First-principles data

rev-vdW-DF2 run on surface reaction SiI3CH3* → SiI2CH3* + I* on the Si-terminated PtSi(011) surface (axes b < a < c) (remark: this method missed its lab check) finished: ETS − EIS, with the adsorbed reactant as initial state = 0.15 eV, apparent activation energy relative to the gas-phase reactant = -0.54 eV
r2SCAN+rVV10 run on P21/c-phase HfO2 with 6.25% of cation sites Al, 3.12% of cation sites Ti and 1.56% of O sites vacant to compensate charge, zero stress, one Hf29Al2TiO63 special quasirandom structure (SQS) (remark: not checked against measurements) finished: orientationally averaged ε∞ = 4.52
r2SCAN on HSE06 geometries run on zircon-type HfSiO4, substitutional fluorine on the oxygen site (FO), charge 0, spin 1/2, about Cs symmetry, nucleus: O with 1 Si at 1.61 Å and 2 Hf at 2.17 Å, 1.61 Å from the atom with the most spin (remark: this charge is never the stable one) finished: integrated spin magnetization in the atom's Voronoi volume = 0.057 electrons
r2SCAN molecular dynamics run on WSe2 (monolayer), recoil ejection of Se from the surface, PKA: outermost Se with 3 Se–W bonds to the surface, E_PKA = 6.259 eV, direction: outward normal, cell: 1.51 nm², temperature: 0 K, one trajectory finished: rise in potential energy 14.93 fs into the simulation = 1.43 eV, rise in potential energy 32.44 fs into the simulation = 3.37 eV, rise in potential energy 52.03 fs into the simulation = 4.66 eV, rise in potential energy 86.06 fs into the simulation = 5.35 eV, rise in potential energy 128.06 fs into the simulation = 5.59 eV, rise in potential energy 176.06 fs into the simulation = 5.63 eV
HSE06 run on polar orthorhombic (Pca21) ZrO2 with Sr on 9.38% of the cation sites and compensating vacancies on 4.69% of the O sites, stress-free, one quasi-random Zr29Sr3O61 cell, single domain, axis 1 the long one and 3 along the polarization as counted from fluorite (remark: not checked against measurements; the polar phase is strongly distorted) finished: piezoelectric stress coefficient e33 = -0.99 C m⁻², piezoelectric stress coefficient e31 = -0.68 C m⁻², piezoelectric stress coefficient e32 = -1.11 C m⁻², piezoelectric stress coefficient e15 = 0.06 C m⁻², piezoelectric stress coefficient e24 = 0.63 C m⁻²
ωB97M-V/C-PCM//B3LYP-D4 run on reaction of SiF3(Si(SiH3)3) with H2O in water to form SiF3(OH) and SiH(SiH3)3, 1 M undissociated species in pure water, implicit solvent only (remark: checked against only a few measurements) finished: free-energy change ΔG from reactants to products at 25 °C = -111.1 kJ/mol
ωB97M-V//r2SCAN+rVV10 run on bare rutile TiO2(110), etch step *TiBr + HBr(g) → *TiBr-Br + H (on 1 O) (HBr splitting its H-Br bond; once the site has reacted with 1 HBr), 1.15 nm² cell (remark: not checked against measurements; sensitive to the slab's thickness) finished: pre-reaction adsorption energy, negative for a bound state = -0.36 eV
B3LYP-D4/C-PCM run on the aqueous cleavage of the Si-O bond of Si(OH)2F-OSi(OH)3 (a cluster model of SiO2) by HF with HCl, 3 further explicit waters, etchant at 1 mol/L, its parts already together, associative path (remark: this method missed its lab check) finished: Gibbs free energy increase at 25 °C between the two points that define the ωB97M-V barrier = 28.5 kJ/mol
r2SCAN+rVV10 run on Sn(iPr)(NMe2)3 adsorbed on bare Cu(111), coverage 0.67 per nm², intact (remark: partly dissociated, with a bond stretched by over 18%; at best metastable, as a reacted form is lower in r2SCAN+rVV10) finished: min. d(Sn–Cu), adsorbate Sn to surface Cu = 2.69 Å, min. d(N–Cu), adsorbate N to surface Cu = 2.00 Å, largest change in d(Sn–N) from the free to the adsorbed molecule = 0.470 Å, largest change in d(Sn–C) from the free to the adsorbed molecule = 0.056 Å, largest change in d(C–N) from the free to the adsorbed molecule = 0.015 Å
r2SCAN on HSE06 geometries run on HfZrO4 in Pc, nitrogen interstitial defect (N_i), polar orthorhombic phase, Hf and Zr in alternate (001) planes, charge +2, spin 1/2, about C1 symmetry, nucleus: O with 2 Hf at 2.14 to 2.30 Å, 2 Zr at 2.20 to 2.21 Å and 1 N at 2.36 Å, 2.36 Å from the atom with the most spin finished: ¹⁷O nuclear quadrupole coupling e²Qq/h = -1.34 MHz, integrated spin magnetization in the atom's Voronoi volume = 0.038 electrons
LAK on r2SCAN+rVV10 geometries run on 2H-WSe2 (space group P63/mmc) doped with 2.0×10²¹ cm⁻³ phosphorus occupying 6.25% of the selenium sites, periodically doped bulk layered solid, neutral dopants, cell held at the pristine r2SCAN+rVV10 size and shape, no spin-orbit interaction (remark: the same calculation in HSE06 missed its lab check) finished: c-axis optical effective mass of the pure host with the Fermi level rigidly shifted to give the same hole density = 1.44 m_0, optical effective mass in the plane normal to c of the pure host with the Fermi level rigidly shifted to give the same hole density = 0.738 m_0
r2SCAN run on Cl on O's site in amorphous InGaZnO4 (cooled at 3 K/ps), charge -1, as a chloride ion, with two electrons trapped near it, with Cl bonded to Zn at 2.30 Å, Ga at 2.31 Å (remark: a learned potential made the glass) finished: highest harmonic LVM wavenumber of the defect in a rigid host = 286 cm⁻¹, Bader charge q_Bader of that Cl = -0.65 e